First-principles data

Task: estimate the r2SCAN meta-GGA result for the point defect Ga_P in In1 P1 (μ_tot(q = +4) = 0 μB, μ_tot(q = +3) = 1 μB, q = +3 in a metastable atomic configuration) (remark: it has rearranged away from the named sites; one charge is never the lowest (negative U)).
Answer: generalised configuration coordinate offset ΔQ between the +4 and +3 charge states 5.38 amu^½ Å and max. atomic displacement, +4/+3 0.42 Å

Task: estimate the r2SCAN+rVV10 result for SiMe3(NHSiMe3) adsorbed on bare C54-TiSi2(001) (coverage 0.64 per nm², intact) (remark: not checked against measurements; the thin slab distorts; the surface is metastable, as it has a lower form; a bond of the surface opens).
Answer: adsorption energy, defined as E(adsorbate/surface) − E(surface) − E(free adsorbate) -1.19 eV

Q: What does HSE06 on r2SCAN geometries give for an O atom (neighbours Zn at 2.02 Å (which has 4 O), Zn at 2.02 Å (4 O), Zn at 2.06 Å (4 O), In at 2.14 Å (4 O); 2.36 Å from the defect) at an O vacancy (charge +1; the missing O was bonded to 2 In and 2 Zn; nearest metals Zn at 1.9 Å, In at 2.0 Å, In at 2.1 Å, Zn at 2.3 Å and Zn at 3.1 Å) in non-crystalline In-Zn oxide of metal composition In:Zn = 1:1 (remark: a learned potential made the glass; it may ionize in a larger cell; this form is never the stable one in HSE06)?
A: The s-channel spin population in the atom's projector augmented-wave sphere is 0.007 electrons and the p component of the local spin magnetization in the PAW sphere is 0.043 electrons.

Q: What does one-shot HSE06 on r2SCAN+rVV10 orbitals and geometries give for a free-standing (100) film of 6 cation layers cut from monoclinic (P21/c) Hf0.5Zr0.5O2 (Hf and Zr in alternate planes, with 2 HCl taken up on each face per 27 Å² cell) (remark: not checked against measurements)?
A: The surface energy σ (mean of both faces, relative to the crystal and free HCl at 0 K) is -0.08 J m-2, the formation energy relative to monoclinic P21/c bulk and gas-phase HCl at 0 K is -22.5 meV per cation and the ΔE_ads per HCl vs. the bare slab (exothermic if negative) is -1.538 eV.

Task: estimate the HSE06 hybrid DFT result for H added to a Ga vacancy near the interface of amorphous HfO₂ on amorphous InGa₃Zn₂O₈ (3.0 Å from interface 1 on the amorphous InGa₃Zn₂O₈ side) (remark: one site in one model; the glass itself may hold the carrier; the passivant doesn't stay bonded at the defect; the defect moves or rebonds away from this site; includes a wider rearrangement of the stack; an unsure charge correction; this method missed its lab check).
Answer: Fermi level above the amorphous InGa₃Zn₂O₈ VBM at which charge states +4 and +3 have equal formation energy 0.78 eV

Task: estimate the r2SCAN meta-GGA result for an In atom (neighbours O at 2.09, 2.16, 2.19 and 2.27 Å; H at 1.79 Å; nearest metal Ga at 2.99 Å; 1.79 Å from the defect) at an O vacancy holding two H (charge 0; as two H on metals; the missing O was bonded to 2 In, 1 Ga and 1 Zn; nearest metals In at 2.0 Å, Ga at 2.3 Å, In at 2.5 Å, Zn at 2.5 Å and Zn at 3.4 Å) in reduced-density amorphous InGaZnO₄ (ρ = 4.75 g cm⁻³) (remark: not checked against measurements; a learned potential made the glass; with the core hole its sign may differ).
Answer: initial-state indium 1s core-electron binding energy minus its mean value in the film without defects 0.44 eV and initial-state In 1s core-level binding energy shift relative to the same atom in the defect-free structure 0.09 eV

Q: What does r2SCAN on r2SCAN+rVV10 geometries give for a surface Ta atom (bonded to 5 N and H, and to C of the adsorbate; 0.7 Å below the adsorbate-free surface's top heavy atom) beside intact adsorbed SiMe2(NMe2)2 on distorted, bare (100) slab of cubic TaN (at a coverage of 0.65/nm²) (remark: the thin slab distorts; the surface is metastable, as it has a lower form; partly dissociated, with a bond stretched by over 18%)?
A: The initial-state Bader charge of Ta (no core hole) is 1.64 e and the QTAIM charge of Ta in the presence of the core hole, including the hole's charge is 1.15 e.

Q: What does r2SCAN meta-GGA give for Hf_Si-C_O in low quartz (SiO₂) (charge +1, C1 symmetry, local vibrational mode: the only one, mainly a stretch of O-C)?
A: The KE(defect C)/KE(mode) is 0.58, the mode kinetic energy fraction on O at 1.37 Å from the defect's C is 0.30, the kinetic energy distribution (KED) fraction for one silicon atom 1.80 Å from the defect's carbon is 0.03 and the angle between the c axis and the displacement of the defect C atom is 44 deg.